1. EuS4SnSr2 in P2/m: r2SCAN meta-GGA formation enthalpy -1.92 eV per atom
2. beryllium silicon nitride (BeSiN2) in P41212: r2SCAN meta-GGA formation enthalpy -1.37 eV per atom
3. MgMnS2 in Pbcn: r2SCAN meta-GGA formation enthalpy -1.35 eV per atom
4. N2NaNb in R-3m: r2SCAN meta-GGA formation enthalpy -0.99 eV per atom
5. Mn5O8 in R-3m: r2SCAN+U formation enthalpy -1.88 eV per atom
6. BrClGe2H6 in Cm: r2SCAN+D4 formation enthalpy -0.19 eV per atom
7. Cs2SiF6 in Fm-3m: r2SCAN+rVV10 formation enthalpy -3.48 eV per atom; vs expt.: formation enthalpy = -2801 kJ/mol (298 K)
8. Ba2F6Sr in P-3m1: r2SCAN meta-GGA formation enthalpy -4.19 eV per atom